When La4Au3Ag in Pmm2 is calculated with SevenNet-0 (machine-learned potential), the volume per atom is 28.4 Å³/atom. We ran r²SCAN+rVV10 on h-boron nitride (under biaxial strain of -4.5% in the (0001) plane) (remark: doubtful) and found that its directionally averaged hole effective mass (harmonic mean) is 0.949 m_0. When TlNiAlF6 in P312, No. 149 (under biaxial strain of +2.4% in the (0001) plane) is calculated with r2SCAN, the largest single-site spin moment (m_max) is 1.765 μB, the strain-induced change in total energy is 5.407 meV/atom and the average in-plane stress (σxx + σyy)/2 (tensile > 0) is 2.627 GPa. We ran r²SCAN+D3(BJ) on PdO2F2 in P-1, No. 2 (under biaxial strain of +2.4% in the (100) plane) and found that its distance from oxygen to the furthest atom in its first coordination sphere is 1.290 Å and its out-of-plane strain normal to (100) is -2.946 %. We ran PBEsol on Cd2HgZn2Te5 in I-4m2, No. 119 and found that its frequency of the lowest Γ-point optical mode (negative values denote imaginary frequencies) is 23.88 cm⁻¹. When CB4Cl6O in R3m (+4.5% shear strain between [0001] and [11-20]) is calculated with rVV10, the strain-induced change in total energy is 0.580 meV/atom and the stress in shear is 0.198 GPa. We ran rev-vdW-DF2 on CuAgC8N6 in Cm, No. 8 (remark: doubtful) and found that its directionally averaged hole effective mass (harmonic mean) is 2.154 m_0. When ZrCdAl2 in P4/mmm, No. 123 is calculated with PBEsol, the frequency of the lowest Γ-point optical mode (negative values denote imaginary frequencies) is 122.9 cm⁻¹. We ran r2SCAN on LaY4 in I4/m, No. 87 and found that its ρ_calc is 4.814 g/cm³, its nearest-neighbor distance averaged over all atoms is 3.622 Å, its lattice parameter along the a axis is 8.124 Å, its unit cell dimension c is 5.169 Å and its d_min(Y–any atom) is 3.617 Å. We ran r2SCAN on GaPbIO6 in P312, No. 149 and found that its elastic tensor component C13 is 62.63 GPa, its elastic tensor component C33 is 120.4 GPa, its elastic tensor component C44 is 42.16 GPa, its Poisson's ratio (Hill) is 0.309, its longitudinal sound velocity vl (polycrystalline) is 5.052 km s⁻¹ and its transverse sound velocity vt of the polycrystalline aggregate is 2.654 km s⁻¹. When Mn3Ir2PdNi6 in Pmm2 is calculated with GAM, the D(E) averaged from about 0.4 eV below to about 0.4 eV above EF is 1.020 states/eV per atom, the electron spin polarization in an energy window around EF is -7.97 % and the largest single-site spin moment (m_max) is 3.668 μB. When WNi2Si3 in Pmc21, No. 26 (under biaxial strain of -0.75% in the (100) plane) is calculated with PBEsol, the D(E) averaged from about 0.4 eV below to about 0.4 eV above EF is 0.236 states/eV per atom, the strain-induced change in total energy is 1.278 meV/atom and the average in-plane stress (σxx + σyy)/2 (tensile > 0) is -2.195 GPa. We ran r2SCAN on Ti4GeN2 in Cmcm, No. 63 ([100] axis strained uniaxially by -1.5%) and found that its volume per atom is 12.3 Å³/atom. We ran r²SCAN+D3(BJ) on C4H4AlI3N2 in P-1 (on the lattice of C4H4GaI3N2) (remark: doubtful) and found that its electron effective mass m* is 4.83 m_0. When C6F4I2 in P21/c, No. 14 (under biaxial strain of +1% in the (001) plane) is calculated with PET-MAD-S 1.6+D3(BJ) (machine-learned potential), the strain-induced change in total energy is 0.136 meV/atom and the average in-plane stress (σxx + σyy)/2 (tensile > 0) is 0.098 GPa. We ran HSE12s on Gd2Zn2In in P4/mbm, No. 127 (using the Gd2Cu2In cell parameters) and found that its computed electronic band gap is 0.00 eV. When SnMoSeTe3 in P-6m2, No. 187 is calculated with HSE06, the computed electronic band gap is 0.00 eV. We ran HSE06 on MgAl10O16 in R3m, No. 160 ([1-100] axis strained uniaxially by -1.6%) and found that its computed min. direct gap is 6.737 eV, its strain-induced change in total energy is 2.614 meV/atom and its uniaxial tensile stress (negative in compression) is -5.373 GPa. When Re3TiS4Te4 in R3m, No. 160 is calculated with r2SCAN, the volume per atom is 22.4 Å³/atom. When Fe2PtAl3 in P4/mmm, No. 123 ([100] axis strained uniaxially by +2%) is calculated with r2SCAN, the D(E) averaged from about 0.2 eV below to about 0.2 eV above EF is 0.536 states/eV per atom, the electron spin polarization in an energy window around EF is -50.68 % and the largest single-site spin moment (m_max) is 0.333 μB. We ran BEEF-vdW on Y4Sb3S in Pmm2, No. 25 and found that its D(E) averaged from about 0.2 eV below to about 0.2 eV above EF is 0.363 states/eV per atom. When YAlCO in R-3m, No. 166 is calculated with HSE06, the computed electronic band gap is 1.28 eV. We ran PBEsol on Pt5CuSi in P4/mmm and found that its computed electronic band gap is 0.00 eV. When MnRu in Imma, No. 74 is calculated with PET-OMat-S (machine-learned potential), the volume per atom is 13.4 Å³/atom.